DFT results

At the ωB97X-D3(BJ) level, gaseous Zn(SH) (name: (sulfanyl)zinc) shows a harmonic vibrational frequency of mode 1 of 3 (ascending order) of 348 cm-1, a harmonic vibrational frequency of mode 2 of 3 (ascending order) of 593 cm-1 and a harmonic vibrational frequency of mode 3 of 3 (ascending order) of 2740 cm-1.
According to RPBE ΔSCF on r2SCAN+rVV10 geometries, a surface Ir atom (bonded to 9 Ir, and to C of the adsorbate; 1.1 Å below the adsorbate-free surface's top heavy atom) beside intact adsorbed CO on Ir(111)-(2×2)-O (θ = 1/4, fcc sites) (0.98 nm⁻² coverage) has an EB(Ir 4f7/2) (EF = 0, calibrated to one experimental line) of 60.93 eV and an Ir 4f7/2 core-level shift with respect to the substrate line of 0.13 eV.